First-principles data

We ran PBE+D3(BJ) on HfVPtSe6 (P3m1) ((11-20) biaxial strain, ε = +2%) and found that its net spin moment is 0.1 μB/atom.